Th2NiN [Cmcm], (110) surface, no spin by LDA => work function Φ 3.0 eV
Er2RhSi3 (021) [C2221] by r²SCAN+rVV10 => work function Φ 4.0 eV
Ta8CuAu3 (111) [P4/mmm] by r²SCAN => work function Φ 4.5 eV
KTiW3Si8N16 (0001) [P63/mmc] by r²SCAN => work function Φ 0.9 eV